DFT results

r²SCAN gives La4Sn2Sb (No. 122) a d ln μ/d ln V of the magnetic moment μ of 5.97 and a bulk modulus B of 50.8 GPa.